Simulation summary

amorphous phase of SiO2, one NO molecule, saddle-point configuration at one amorphous cell's Si7O7 ring bottleneck, nearest atom 2.07 Å from the center in the gas-free matrix, minimum penetrant–matrix distance N–O 2.58 Å
functional: r2SCAN+rVV10
remark: a learned potential made the glass; the search can miss sites where the gas takes an electron or reacts
Bader charge q_mol of the molecule: -0.02 e
fraction of the free-molecule spin retained on the molecule: 0.97
intramolecular bond distance: 1.167 angstrom
maximum atomic displacement of the glass: 0.56 angstrom
E_strain (glass): 0.32 eV